Simulation summary

Ag1 Ga1 Zr1 (No. 38)
functional: PET-OMat-S (machine-learned potential)
heat of formation: -0.3 eV atom⁻¹

Br2 Cs1 Rb1 (No. 166), P = 3 GPa
functional: SG4
computed min. direct gap: 4.750 eV

CuMgZnAlTe4 (I-4)
functional: EV93
hole eff. mass (directional harmonic avg.): 0.438 m0

Ir1 Pt1 Ti4 (No. 123)
functional: vdW-DF2
electronic DOS in a window of about ±0.2 eV centered on the Fermi energy: 0.612 states/eV per atom

Ag1 Ca1 Cu1 La1 (No. 216)
functional: PET-OMAD-S (machine-learned potential)
bulk elastic modulus: 50 GPa

S1 Se2 Zn3 (No. 119), (001) biaxial strain, ε∥ = +2.4%, ε⊥ = 0
functional: TASK
computed min. direct gap: 2.893 eV

Au1 La1 O2 S1 (No. 4), -1.2% biaxial strain parallel to (001)
functional: GW (G₀W₀@PBE)
computed E_gap: 2.5 eV

Mn1 V4 W1 (No. 119)
functional: PBEsol+SOC
net spin moment: 0.3 μB/atom

NaBiSSe (R3m)
functional: PET-MAD-S 1.6 (machine-learned potential)
average volume per atom: 25 Å³ per atom

CaPb2SnTe4 (P4/mmm), on the lattice of SrPb2SnTe4
functional: r2SCAN+rVV10
computed min. direct gap: 1.066 eV

Cl1 Lu1 O4 Sb2 (No. 123)
functional: DFT (PBEsol)
heat of formation: -2.1 eV atom⁻¹

Au2 Br5 I3 Tl2 (No. 1), -1.5% biaxial strain parallel to (001)
functional: rVV10
lowest ω_opt(Γ) (< 0 if imaginary): 22.48 cm⁻¹

Al2RuCu (Fm-3m)
functional: DFT (r2SCAN)
average volume per atom: 13 Å³ per atom

Mo3W5 (Pmm2), on the lattice of Nb3W5
functional: DFT (PBEsol)
electronic DOS in a window of about ±0.2 eV centered on the Fermi energy: 0.405 states/eV per atom

Cd1 Cu2 Pb1 S2 Te2 (No. 42), P = 2 GPa
functional: MACE-MPA-0 (machine-learned potential)
lowest ω_opt(Γ) (< 0 if imaginary): 41.68 cm⁻¹

Ag1 Al2 Ga4 Hg1 Y2 (No. 21)
functional: hybrid DFT (HSE06)
average volume per atom: 20 Å³ per atom

C2 Mn1 N2 S1 Se1 (No. 8)
functional: DFT (r2SCAN)
remark: not the ground state; doubtful
hole eff. mass (directional harmonic avg.): 3.402 m0

TlPbGaH6 (P3m1)
functional: MS2
computed E_gap: 1.5 eV

tribarium diantimonide (No. 164)
functional: rev-vdW-DF2
computed E_gap: 0.2 eV

La3 O1 Sn1 (No. 221)
functional: AM05
remark: without LO-TO splitting
highest Γ-point phonon frequency: 368 cm⁻¹

Ba1 Pd2 Zn1 (No. 166)
functional: DFT (PBEsol)
remark: doubtful
intraband plasma frequency ωp (E ∥ c): 3.315 eV

O6 Se1 Sn1 Sr1 (No. 149)
functional: DFT (PBEsol)
lowest ω_opt(Γ) (< 0 if imaginary): 121.9 cm⁻¹
ε∞ (isotropic average): 3.631
directionally averaged long-wavelength refractive index: 1.905
optical anisotropy Δn (ne − no): -0.198

In1 La1 Sc1 (No. 129)
functional: DFT (PBEsol)
computed E_gap: 0.0 eV

Ge2 Hg1 Ni1 Y1 (No. 119)
functional: SevenNet-l3i5 (machine-learned potential)
heat of formation: -0.3 eV atom⁻¹

Al2 Mo1 (No. 10)
functional: PET-MAD-S 1.6 (machine-learned potential)
heat of formation: -0.1 eV atom⁻¹

fluorite-type cobalt disilicide
functional: hybrid DFT (HSE06)
electronic DOS in a window of about ±0.2 eV centered on the Fermi energy: 0.257 states/eV per atom
average Fermi velocity: 9.863 10⁵ m/s

Zn3V2O8 (P-1)
functional: PBE0
remark: without LO-TO splitting
highest Γ-point phonon frequency: 944 cm⁻¹

Al1 Au6 Mg1 (No. 225)
functional: PET-OMat-S (machine-learned potential)
vL (polycrystal): 3.127 km/s
vt (polycrystal): 1.035 km/s
ΘD (elastic): 135.0 K

Ge1 Si7 (No. 8)
functional: hybrid DFT (HSE06)
a: 12.82 angstrom
cell length b: 3.867 angstrom
unit cell dimension c: 6.693 angstrom
density: 2.737 g/cm^3
nearest-neighbor distance averaged over all atoms: 2.358 angstrom
angle between the a and c axes of the conventional cell: 100.0 degrees

Bi2 O1 S2 (No. 129), -1.5% biaxial strain parallel to (110)
functional: r2SCAN+D3(BJ)
average volume per atom: 21 Å³ per atom

Ru4 V3 Zr1 (No. 229)
functional: SevenNet-0 (machine-learned potential)
average volume per atom: 15 Å³ per atom

BaAs2P (C2/m)
functional: DFT (r2SCAN)
average volume per atom: 27 Å³ per atom